Calculated properties

Calculations on Al on Ga's site next to a vacancy of O in β-Ga2O3 (C2/m) (on the O site with 3 Ga neighbours at a mean 1.91 Å and the Ga site with 6 O neighbours at a mean 2.00 Å, net spin 1 μB at charge +1 and 0 μB at charge 0, in a metastable form at charge 0) with HSE06 hybrid DFT (remark: one charge is never the lowest (negative U); the pair isn't bound at some charges; the host also self-traps holes; such barriers missed their lab check, and real ones can be far lower) yield a hole capture barrier E_b (classical, CCD, initial charge state q = 0) of 0.22 eV and a Marcus-theory energy barrier to hole capture, initial charge 0 of 0.26 eV.

Calculations on the band of the Hf-Cl stretch of Cl bonded to Hf (2 modes per cell) at the reacting site after the step O-H* + HfCl4 → O-HfCl3* + HCl on hydroxylated (001)-oriented monoclinic ZrO2 surface with 7.5 × 10¹⁴ bridging OH/cm² (1.1 nm² cell) with r²SCAN+rVV10 (remark: the product may have lower forms) yield an average interatomic distance in the bonds that stretch of 2.398 angstrom and an interatomic force constant along the bond axis, from the Cartesian Hessian of 9.1 eV/Å².

With r²SCAN molecular dynamics, we obtain for the recoil ejection of AlCl from the surface of initially adsorbate-free Al(111) slab with Cl added at an areal density of 3.6 nm⁻² (kick along the outward normal to the group fragment of 1 Al and 1 Cl as a whole with ligands that it shared with its neighbours, which has 8 Al-Al and 1 Cl-Al bonds to the surface and whose Al lies 3.55 Å below the highest atom, 0.83 nm² cell at 0 K, one trajectory after a recoil of 4.001 eV) a rise of the fragment of 1 Al and 1 Cl (at 159.52 fs) of 3.53 Å, a rise of the fragment of 1 Al and 1 Cl (at 198.48 fs) of 4.01 Å, a rise of the fragment of 1 Al and 1 Cl (at 245.23 fs) of 4.53 Å and a rise of the fragment of 1 Al and 1 Cl (at 288.08 fs) of 5.01 Å.

With r²SCAN-D4//ωB97X-D3(BJ), we obtain for the gas-phase ligand exchange Si(OCH3)4 + Zn(C2H5)2 → Si(CH2CH3)(OCH3)3 + Zn(C2H5)(CH3O) (remark: not checked against measurements) a 298 K reaction enthalpy of 44.5 kJ mol⁻¹.

Calculations on a C atom (in C4F5; bonded to 2 C and F) of reacted hexafluorobutadiene (split into C4F5 (on Si) and F (on Si)) on 2×1-reconstructed Si(100) slab with both atoms of every dimer singly F-terminated (coverage 0.85 per nm²) with HSE06 ΔSCF on r²SCAN+rVV10 geometries (remark: not checked against measurements; other products may be lower) yield a carbon 1s core-level binding-energy shift relative to carbon bonded to 2 carbon and F in gaseous C4F6 of -1.02 eV.

With DLPNO-CCSD(T)/CBS//B3LYP-D4 plus ωB97M-V/SMD solvation, we obtain for the aqueous-phase F⁻ + SiH3-SiH3 step cleaving the Si-Si bond (cluster representation of silicon) (1 further explicit water, etchant at 1 mol/L, associative path) (remark: this method missed its lab check; the change with temperature is unreliable; rough, as its top isn't a saddle; with so few waters the barrier may be far off) a log10 of the pseudo-first-order Eyring rate constant per bond in s⁻¹ at 80 °C and 1 mol/L etchant of 4.4.

With r²SCAN ΔSCF on r²SCAN+rVV10 geometries, we obtain for a surface Mo atom (bonded to 2 O and 10 Mo, and to N of the adsorbate; 1.0 Å below the adsorbate-free surface's top heavy atom) beside the adsorbed product of the step SiH3(NiPr2) → SiH3* + NiPr2* on Mo(110) slab with a p(2×1) array of O adatoms in threefold-coordinated hollows (½ monolayer) (coverage 0.89 per nm²) (remark: its lab check passed, but had no case like this; the product may have lower forms) a Mo 3d5/2 binding energy (referenced to the Fermi level, calibrated to one measured line) of 228.35 eV, a Mo 3d5/2 chemical shift referenced to the substrate's own Mo 3d5/2 line of 0.46 eV, an initial-state contribution to the Mo 3d5/2 core-level shift relative to the substrate peak of 0.53 eV and a final-state (screening) contribution to the Mo 3d5/2 binding energy shift from the substrate line of -0.07 eV.

With DD-r²SCAN + one-dimensional multiphonon theory with HSE06 coupling, we obtain for an aluminum-on-titanium substitution in rutile (titanium dioxide) (net spin 2 μB at charge +1 and 1 μB at charge 0) (remark: the carrier changes its orbital on the way; depends on the cell's size; from an extrapolated curve; other routes probably dominate; such values missed their lab check badly, and real capture can be far faster) a direct nonradiative multiphonon electron capture cross section at room temperature, initial charge state +1 of 1.4e-24 cm².